Q: What does MACE-MPA-0 (machine-learned potential) give for Mo<sub>2</sub>IrCo [P3m1, No. 156]?
A: The frequency of the lowest Γ-point optical mode (negative values denote imaginary frequencies) is 41.86 cm^-1.

Q: What does WC give for W<sub>4</sub>Mo<sub>3</sub> [I4mm, No. 107]?
A: The calculated E<sub>gap</sub> is 0.00 eV.

Q: What does DFT-PBE give for ZrV2H4 [I41/a] (+3.6% biaxial strain in the (110) plane)?
A: The near-Fermi-level density of states (DOS, window half-width ≈ 0.4 eV) is 0.538 states/eV per atom, the E<sub>strained</sub> − E<sub>unstrained</sub> is 15.88 meV/atom and the half-trace of the in-plane stress tensor (compression negative) is 8.361 GPa.

Task: estimate the DFT-PBEsol result for TiGeC2 [P63mc].
Answer: E<sub>form</sub> 0.19 eV atom⁻¹